Crystal; System; Functional; Remark; Result
(Al, Ta) co-doped rutile TiO2 with 1 Al and 1 Ta on Ti sites in 8 formula units; lowest-energy arrangement considered, (101) film with in-plane lattice parameters fixed to those of SnO2, SG P1; r²SCAN+rVV10; "not checked against measurements; for one orientation of the dopants"; "share of O in the valence band edge 0.96; share of Ti in the conduction band edge 0.91; share of Ta in the conduction band edge 0.05"
Sr-deficient perovskite SrHfO3 with 1 Sr-site vacancy and 1 Sr-site Hf per 8 f.u.; most stable arrangement identified, unstressed, Pmm2 (No. 25); r²SCAN+rVV10; not checked against measurements; "share of O in the valence band edge 0.96; share of Hf in the conduction band edge 0.79; share of Sr in the conduction band edge 0.14; share of O in the conduction band edge 0.07"
Sr5Ti4O13 (Ruddlesden-Popper); (001) film at +3% biaxial strain, space group Cmc21; r²SCAN+rVV10; not checked against measurements; "share of O in the valence band edge 0.98; share of Ti in the conduction band edge 0.88; share of O in the conduction band edge 0.09"
La-doped rutile TiO2 with 2 La replacing Ti and 1 O vacancy per 8 formula units; lowest-energy arrangement considered, (101) film with in-plane lattice parameters fixed to those of MoO2, SG P1; r²SCAN+rVV10; "not checked against measurements; the rutile cell is probably only metastable; the rutile cell is partly reconstructed; for one orientation of the dopants"; "share of O in the valence band edge 0.96; share of Ti in the conduction band edge 0.90; share of O in the conduction band edge 0.08"
Al-doped rutile TiO2 with 2 Al replacing Ti and 1 O vacancy per 8 formula units; lowest-energy configuration found, (110) film under +1% biaxial strain, space group Cm; r²SCAN+rVV10; not checked against measurements; "share of O in the valence band edge 0.98; share of Ti in the conduction band edge 0.88; share of O in the conduction band edge 0.09"
BaTiO3 crystallized in a perovskite lattice; (110) film clamped to the lattice of SrRuO3, space group Amm2; r²SCAN+rVV10; not checked against measurements; "share of O in the valence band edge 0.99; share of Ti in the conduction band edge 0.93; share of O in the conduction band edge 0.05"
a (001) superlattice of anatase TiO2 and HfO2; 2 and 2 cation planes in turn, stress-free, space group P21/m; r²SCAN+rVV10; not checked against measurements; "share of O in the valence band edge 0.96; share of Ti in the conduction band edge 0.92; share of O in the conduction band edge 0.08"
Ruddlesden-Popper Ca3Hf2O7; (001) film at 0% biaxial strain, space group Cmc21; r²SCAN+rVV10; not checked against measurements; "share of O in the valence band edge 0.94; share of Hf in the conduction band edge 0.75; share of Ca in the conduction band edge 0.18; share of O in the conduction band edge 0.07"